{"compound": "TaNbC2", "space_group": "C2/m", "method": "DFT (PBE)", "C-site bond length averaged over the 6 nearest neighbours [Å]": 2.241}